Calculated properties

An O atom (neighbours Ga at 1.80 Å (which has 4 O), Zn at 1.87 Å (4 O), In at 2.20 Å (6 O); 3.53 Å from the defect) at an O vacancy (charge 0; the missing O was bonded to 1 Ga and 2 Zn; nearest metals Zn at 1.8 Å, Zn at 2.4 Å, Ga at 3.5 Å, Zn at 3.6 Å and Zn at 3.6 Å) in InGaZnO4 (amorphous) (smeared by 1 eV, energy axis anchored to the peak position measured for ZnO) was studied in LAK with a full core hole on r2SCAN geometries (remark: such values missed their lab check; a learned potential made the glass; it may ionize in a larger cell; includes a lasting rearrangement of the glass), where its onset energy of the oxygen K-edge NEXAFS spectrum at the 0.25 Mb level equals 531.87 eV, its O K-edge XAS centroid (528–548 eV) equals 538.65 eV, its oxygen K-edge absorption peak energy (1st of 2 peaks) equals 535.6 eV and its O K-edge NEXAFS peak energy (2nd peak out of 2) equals 538.8 eV.